Calculated properties

Q: What does r2SCAN+rVV10 give for Pb2Te3 in C2/c?
A: The smallest tellurium–tellurium separation d_min is 2.80 Å and the distance between the nearest lead and tellurium atoms is 3.14 Å.

Q: What does r2SCAN+rVV10 give for orthorhombic Cs2VS3 in Cmcm?
A: The distance between the nearest vanadium and sulfur atoms is 2.17 Å and the distance between the nearest cesium and sulfur atoms is 3.46 Å.

Q: What does r2SCAN+rVV10 give for TlBiTe2 in R-3m?
A: The distance between the nearest bismuth and tellurium atoms is 3.15 Å and the distance between the nearest thallium and tellurium atoms is 3.38 Å.

Q: What does r2SCAN+rVV10 give for orthorhombic HgCdTe2 in Pmn2_1?
A: The distance between the nearest cadmium and tellurium atoms is 2.82 Å and the distance between the nearest mercury and tellurium atoms is 2.82 Å.

Q: What does r2SCAN+rVV10 give for orthorhombic InSbSe3 in Pnma?
A: The distance between the nearest antimony and selenium atoms is 2.64 Å and the distance between the nearest indium and selenium atoms is 2.68 Å.

Q: What does r2SCAN give for orthorhombic SmRhZn in Pnma?
A: The distance between the nearest rhodium and zinc atoms is 2.62 Å and the distance between the nearest samarium and rhodium atoms is 2.93 Å.

Q: What does r2SCAN+U give for monoclinic LiMnF4 in P2_1/c?
A: The distance between the nearest manganese and fluorine atoms is 1.83 Å and the distance between the nearest lithium and fluorine atoms is 1.99 Å.

Q: What does r2SCAN give for orthorhombic AuInGeS3 in Cmcm?
A: The distance between the nearest gold and sulfur atoms is 2.34 Å, the distance between the nearest germanium and sulfur atoms is 2.51 Å and the distance between the nearest indium and sulfur atoms is 2.61 Å.

Q: What does r2SCAN give for tetragonal EuCu4P3 in P4/mmm?
A: The smallest phosphorus–phosphorus separation d_min is 2.27 Å, the distance between the nearest copper and phosphorus atoms is 2.38 Å and the distance between the nearest europium and phosphorus atoms is 3.05 Å.

Q: What does r2SCAN+rVV10 give for ThSbTe in P4/nmm?
A: The smallest antimony–antimony separation d_min is 3.13 Å, the distance between the nearest thorium and antimony atoms is 3.27 Å and the distance between the nearest thorium and tellurium atoms is 3.28 Å.

Q: What does r2SCAN give for cubic Mg4P6ON12 in I-43m?
A: The distance between the nearest phosphorus and nitrogen atoms is 1.63 Å, the distance between the nearest magnesium and nitrogen atoms is 2.08 Å and the distance between the nearest magnesium and oxygen atoms is 2.08 Å.

Q: What does r2SCAN give for tetragonal Rb2MnH5 in P4/mmm?
A: The distance between the nearest manganese and hydrogen atoms is 1.70 Å and the distance between the nearest rubidium and hydrogen atoms is 2.96 Å.

Task: estimate the r2SCAN result for monoclinic MnV2Se4 in C2/m.
Answer: distance between the nearest vanadium and selenium atoms 2.47 Å and distance between the nearest manganese and selenium atoms 2.64 Å

Q: What does r2SCAN+U give for rhombohedral CaCoF6 in R-3?
A: The distance between the nearest cobalt and fluorine atoms is 1.78 Å and the distance between the nearest calcium and fluorine atoms is 2.28 Å.

Q: What does r2SCAN give for Cd2OS in Cm?
A: The distance between the nearest cadmium and oxygen atoms is 2.18 Å and the distance between the nearest cadmium and sulfur atoms is 2.52 Å.

Task: estimate the r2SCAN+U result for monoclinic SrCaCrNbO6 in Pc.
Answer: distance between the nearest chromium and oxygen atoms 1.98 Å, distance between the nearest niobium and oxygen atoms 1.98 Å, distance between the nearest calcium and oxygen atoms 2.40 Å and distance between the nearest strontium and oxygen atoms 2.49 Å

Task: estimate the r2SCAN result for hexagonal Sm3CuSiS7 in P6_3.
Answer: distance between the nearest silicon and sulfur atoms 2.10 Å, distance between the nearest copper and sulfur atoms 2.24 Å and distance between the nearest samarium and sulfur atoms 2.81 Å

Q: What does r2SCAN give for LiBaB3S6 in Cc?
A: The distance between the nearest boron and sulfur atoms is 1.78 Å, the distance between the nearest lithium and sulfur atoms is 2.46 Å and the distance between the nearest barium and sulfur atoms is 3.19 Å.

Task: estimate the r2SCAN result for rhombohedral CaUO4.
Answer: distance between the nearest uranium and oxygen atoms 1.97 Å and distance between the nearest calcium and oxygen atoms 2.41 Å

Task: estimate the r2SCAN result for monoclinic CaIn2F8 in C2/m.
Answer: distance between the nearest indium and fluorine atoms 2.02 Å and distance between the nearest calcium and fluorine atoms 2.16 Å

Task: estimate the r2SCAN result for tetragonal Fe2B in I4/mcm.
Answer: smallest boron–boron separation d_min 2.12 Å and distance between the nearest iron and boron atoms 2.17 Å

Task: estimate the r2SCAN+rVV10 result for CdBeTe2 in Pna21.
Answer: distance between the nearest beryllium and tellurium atoms 2.44 Å and distance between the nearest cadmium and tellurium atoms 2.81 Å

Q: What does r2SCAN+rVV10 give for orthorhombic BaY2S4 in Pnma?
A: The distance between the nearest yttrium and sulfur atoms is 2.70 Å and the distance between the nearest barium and sulfur atoms is 3.18 Å.

Task: estimate the r2SCAN result for orthorhombic Y2HfS5 in Pnma.
Answer: distance between the nearest hafnium and sulfur atoms 2.51 Å and distance between the nearest yttrium and sulfur atoms 2.81 Å

Q: What does r2SCAN+rVV10 give for orthorhombic Ba3GeS5 in Pnma?
A: The distance between the nearest germanium and sulfur atoms is 2.18 Å and the distance between the nearest barium and sulfur atoms is 3.04 Å.

Task: estimate the r2SCAN result for monoclinic Bi(SO4)F in C2/m.
Answer: distance between the nearest sulfur and oxygen atoms 1.45 Å and distance between the nearest bismuth and fluorine atoms 2.20 Å

Task: estimate the r2SCAN result for ZnGaAlS4 in I-4.
Answer: distance between the nearest aluminum and sulfur atoms 2.26 Å, distance between the nearest gallium and sulfur atoms 2.28 Å and distance between the nearest zinc and sulfur atoms 2.34 Å

Q: What does r2SCAN give for 2H-AgInO2?
A: The distance between the nearest silver and oxygen atoms is 2.08 Å and the distance between the nearest indium and oxygen atoms is 2.18 Å.

Task: estimate the r2SCAN result for triclinic AgScCr2O8·2H2O in P-1.
Answer: distance between the nearest oxygen and hydrogen atoms 0.98 Å, distance between the nearest chromium and oxygen atoms 1.60 Å, distance between the nearest scandium and oxygen atoms 2.07 Å and distance between the nearest silver and oxygen atoms 2.35 Å

Task: estimate the r2SCAN result for Y2Be2SiO7 in P-421m.
Answer: distance between the nearest beryllium and oxygen atoms 1.56 Å, distance between the nearest silicon and oxygen atoms 1.63 Å and distance between the nearest yttrium and oxygen atoms 2.25 Å

Task: estimate the r2SCAN+rVV10 result for Sr2GeTe2S2 in P21/m.
Answer: distance between the nearest germanium and sulfur atoms 2.23 Å, distance between the nearest germanium and tellurium atoms 2.55 Å and distance between the nearest strontium and sulfur atoms 3.03 Å

Task: estimate the r2SCAN+rVV10 result for orthorhombic Sb2Se3 in Fdd2.
Answer: distance between the nearest antimony and selenium atoms 2.66 Å